r2SCAN run on intermetallic CuAl in Pm-3m, No. 221 finished: DOS at EF = 0.26 per eV per atom